When a neutral zirconium interstitial in ZrBi [P2_13, #198] (32-atom cell) is calculated with r2SCAN meta-GGA, the density of states within about 0.4 eV of the Fermi level is 0.539 states/eV per atom. When Pt5SnSb [P4/mmm, #123] is calculated with DFT-LDA, the density of states within about 0.4 eV of the Fermi level is 0.382 states/eV per atom. When ScNbGe (001) [P4/nmm, #129] (14.8 Å film) is calculated with DFT-LDA, the calculated band gap is 0.00 eV. When NaLi2Rh3S6 [R-3, #148] is calculated with SOGGA, the calculated band gap is 0.86 eV.